Computed values

| Crystal | Symmetry | Case | Theory | Remark | Result |
|---|---|---|---|---|---|
| Ni substituting for Mo in free-standing monolayer 2H-MoS<sub>2</sub> | - | - | rev-vdW-DF2 | not checked against measurements | defect formation energy at q = 0 with bulk fcc Ni and bcc Mo reservoirs 4.57 eV |
| MoO(NH<sub>3</sub>)Cl<sub>3</sub> on β-Mo<sub>2</sub>N(001) with both Mo and N atoms in the terminating layer | - | - | rev-vdW-DF2 | - | intramolecular Mo–O bond length of the adsorbed species 1.86 angstrom |
| unmodified copper (111) | - | ordered monolayer of the carboxylic acid C13H10O2 (R-COOH → RCOO* + ½ H2, R = biphenyl-4-yl), packing density 5.21 molecules/nm², 2 per supercell | rev-vdW-DF2 | - | average number of bonds anchoring the adsorbate to the surface 2.5 per molecule; average O–Cu bond length (molecule–surface) 2.07 angstrom |
| isolated system of one neutral silver atom and one neutral cesium atom | - | head-on approach along the lowest potential curve found, at the stated c.m. energy | scalar-relativistic r2SCAN | not checked against measurements | closest-approach distance at 1000 eV 0.729 angstrom; closest-approach distance at 3000 eV 0.527 angstrom |
| gas-phase dissociative electron attachment e⁻ + GaMe(NH2) → Ga(NH2) + CH3⁻ | - | - | PBE0-D3(BJ)//ωB97X-D3(BJ) | not checked against measurements | 0 K thermochemical limit for the reaction 1.22 eV |
| SiO2 | - | recoiling O atom, α-quartz structure, bonded to 2 Si, 180-atom cell at 0 K, kicked along [1 -0.75 -0.25 0.2], 66° from pointing at a bonded neighbour, on a line that passes 1.4 Å from the O atom 3.0 Å ahead, one trajectory after a recoil of 17.2 eV | r2SCAN molecular dynamics | may be off, as a trajectory didn't conserve energy well | time of maximum potential energy 38.5 fs; displacement of the primary knock-on atom from its lattice site at maximum potential energy 3.17 angstrom; closest approach between any two oxygen atoms in the cell 1.28 angstrom; minimum O–Si pair separation r<sub>min</sub> attained in the simulation box 1.48 angstrom; closest approach between any two silicon atoms in the cell 2.29 angstrom |
| bixbyite diindium trioxide | - | interstitial O, charge -2, atom: O with 4 In at 2.14 to 2.21 Å and 6 O at 2.56 to 2.61 Å, part of the defect | PBEsol ΔSCF on r2SCAN geometries | such values missed their lab check | O 1s core-electron binding energy shift (ΔCEBE) relative to the pristine lattice -1.99 eV |
| Al_Ti in the TiN(001)–m-HfO<sub>2</sub>(010)–TiN(001) capacitor stack with 7.5 surplus O per nm² | - | at interface 1 in the electrode's terminating plane, bound to 5 N + 1 O, defect density 9.4×10¹³ per cm² | HSE06 hybrid DFT | one site in one model; far spins add noise; a hybrid's energy for a metal is a doubtful reference; not checked against measurements | formation energy with E<sub>F</sub> pinned to the electrode's Fermi level, against fcc Al and hcp Ti 1.51 eV |
| free-standing 2H-MoSe<sub>2</sub> monolayer with an adsorbed Al atom | - | - | HSE06 hybrid DFT | depends on the cell's size; such values missed their lab check | (+1/0) level relative to the valence band maximum 1.38 eV; donor ionization energy (+1/0) 0.60 eV; absolute (+1/0) transition level (vacuum level = 0) -4.34 eV |
| antipolar orthorhombic (Pbca) ZrO2 with In on 12.5% of the cation sites and Nb on 12.5% of the cation sites | - | stress-free, one quasi-random Zr24In4Nb4O64 cell | r2SCAN meta-GGA | not checked against measurements | shortest pseudocubic lattice parameter 5.029 angstrom; intermediate pseudocubic lattice constant 5.091 angstrom; longest pseudocubic axis 5.254 angstrom |
| Mo(110), with half a layer of O in threefold hollows (2×1) | - | C atom (bonded to 3 C) of intact adsorbed benzaldehyde, coverage 0.89 per nm² | RPBE ΔSCF on r2SCAN+rVV10 geometries | its lab check passed, but had no case like this | C 1s core-electron binding energy (CEBE) from E<sub>F</sub> on a scale anchored to one measured line 284.09 eV |
| B1 Nb1 Ni1 | Cmcm, #63 | DFT-r2SCAN optimised structure, c<sub>0</sub> < a<sub>0</sub> < b<sub>0</sub> | LAK | - | ballistic conductance per unit area across the (001) plane 0.502 ×10¹⁵ S/m²; ballistic conductance per unit area across the (100) plane 0.545 ×10¹⁵ S/m²; ballistic conductance per unit area across the (010) plane 0.274 ×10¹⁵ S/m²; ballistic conductance per unit area across the (110) plane 0.537 ×10¹⁵ S/m²; ballistic conductance per unit area across the (101) plane 0.517 ×10¹⁵ S/m²; ballistic conductance per unit area across the (011) plane 0.492 ×10¹⁵ S/m² |
| bulk solid phase of AlF<sub>3</sub> | R-3c | etch reaction AlF3(s) + 2 CH4(g) → AlF(CH3)2(g) + 2 HF(g) | RPBE//r2SCAN+rVV10 | only r2SCAN+rVV10 has a lab check's verdict | overall reaction energy per atom removed 5.36 eV |
| N occupying the oxygen site in amorphous 3:2:1 In-Ga-Zn oxide | - | at an O site originally bonded to Ga at 1.88 Å, Zn at 2.15 Å, In at 2.17 Å, Ga at 2.25 Å | r2SCAN meta-GGA | a learned potential made the glass; not checked against measurements, and a related check on crystals missed; a single hole may be bound too weakly; one site in one model | donor ionization energy (+1/0) 1.22 eV; (0/−1) level's depth below the conduction band minimum 0.88 eV; (+1/0) level relative to the valence band maximum 0.14 eV; acceptor ionization energy (0/−1) 0.49 eV |
| gas-phase reaction MoOCl4 + H2 → Mo(O)HCl3 + HCl | - | - | ωB97M-V//PBE0-D3(BJ) | not checked against measurements | ΔrH(298 K) 32.7 kJ mol⁻¹; reaction Gibbs free energy at 298 K and 1 bar 20 kJ mol⁻¹; reaction Gibbs free energy at 500 K and 1 bar 12 kJ mol⁻¹; reaction Gibbs free energy at 700 K and 1 bar 5 kJ mol⁻¹ |
| Ga<sub>2</sub>O<sub>3</sub> (amorphous) | - | Ga atom (bonded to 5 O; to 4 O without the defect; 2.51 Å from the defect) at interstitial H (charge -1; as a hydroxyl; nearest metals Ga at 2.5 Å, Ga at 2.5 Å, Ga at 2.6 Å, Ga at 2.7 Å and Ga at 2.7 Å) | r2SCAN meta-GGA | such values missed their lab check; a learned potential made the glass; metals trap two of the electrons, and in HSE06 such forms are almost never as stable as charge +1; includes a lasting rearrangement of the glass | quadrupole interaction constant C_Q of the ⁷¹Ga nucleus -15.1 MHz; EFG asymmetry parameter η 0.76 |
| gas-phase dissociative ionization e⁻ + GeCl(OMe) → GeCl + OCH3⁺ (rearranged) + 2 e⁻ | - | - | CCSD(T)//ωB97X-D3(BJ) | not checked against measurements | 0 K thermochemical limit for the reaction 11.14 eV |
| tetragonal (P42/nmc) ZrO2 with Gd on 12.5% of the cation sites, Ge on 6.25% of the cation sites and compensating vacancies on 3.12% of the O sites | - | stress-free, one quasi-random Zr26Gd4Ge2O62 cell | r2SCAN+rVV10 | not checked against measurements; the tetragonal cell is distorted, and is tetragonal only on average | Hill-averaged bulk modulus 198 GPa; G<sub>H</sub> 64 GPa |
| wet-etch step in which aqueous OH⁻ breaks the Si-O bond of the SiO<sub>2</sub> cluster model Si(OH)<sub>2</sub>F-OSi(OH)<sub>3</sub> | - | 2 added explicit waters, c(etchant) = 1 mol/L, along the associative path | ωB97M-V/SMD//B3LYP-D4 | this method missed its lab check; the change with temperature is unreliable | Gibbs energy of activation at 80 °C taken as the largest increase from the reactants or any preceding minimum 42.6 kJ mol⁻¹; log₁₀(k<sub>TST</sub>/s⁻¹) per bond (80 °C, [etchant] = 1 M) 6.6 |
| hydrogen-terminated AlN(000-1) surface | - | reaction H* + H* → H2(g) (recombinative desorption) at two neighbouring top atoms (N-H and N-H), 0.75 ML H coverage, 1.00 nm² surface cell | r2SCAN+rVV10 | its electronic state is in doubt | TS distance between the two H atoms that become bonded 0.82 angstrom; R(N-H) in the transition-state geometry, shorter of the two bonds broken 1.87 angstrom; TS bond length of the longer of the two N–H bonds that are cleaved 1.97 angstrom; lower bound on the imaginary frequency of the transition state 458 cm^-1 |
| Hf<sub>0.5</sub>Zr<sub>0.5</sub>O<sub>2</sub>:Be (3.12 cat%) in the monoclinic P21/c phase with compensating V_O on 1.56% of sites | - | lattice-matched to the polar phase's (001) plane under -2% biaxial strain, own minimum-energy orientation, cation disorder from a single Zr<sub>16</sub>Hf<sub>15</sub>BeO<sub>63</sub> SQS | r2SCAN+rVV10 | - | monoclinic angle β 97.8 degrees; cell volume divided by the number of cation sites 33.54 Å^3; average in-plane normal stress, (σ<sub>1</sub> + σ<sub>2</sub>)/2, tension positive -9.2 GPa |
| O at the asymmetric 35.4° grain boundary (1 -4 1)/(-11 -4 5) (Σ27) in L12 Al3Sc | - | lowest arrangement found, 1.88 solute atoms per nm² | RPBE | not checked against measurements | ⟨E<sub>seg</sub>⟩ per solute atom (from its most stable bulk Al<sub>3</sub>Sc site, negative if bound) -1.28 eV |
| perovskite SrTiO<sub>3</sub>:La,Al (1 La_Sr + 1 Al_Ti per 4 f.u.) | - | lowest arrangement found, (001) film clamped to the lattice of LaNiO3, space group P2, pseudocubic axes a ≤ b | PBEsol on r2SCAN+rVV10 geometries | this method missed its lab check; for one orientation of the dopants | ε<sub>∞</sub>,aa 5.67; ε<sub>∞</sub> along b 5.80; high-frequency relative permittivity parallel to the c axis 5.67 |
| face-centered cubic elemental lithium | - | - | TASK | not checked against measurements | combined area of the spin-up and spin-down Fermi surfaces 31.7 Å⁻²; mean Fermi velocity v<sub>F</sub> 11.0 ×10⁵ m/s; g(E<sub>F</sub>), electronic density of states per atom at the Fermi level 0.396 states/(eV atom) |